Simulation summary

| Compound | Symmetry | Method | net magnetization [μ_B/atom] |
|---|---|---|---|
| BeZnSi2P4 | I-4 | r²SCAN | 0.00 |
| beta-MnO2 | P42/mnm | r²SCAN | 0.00 |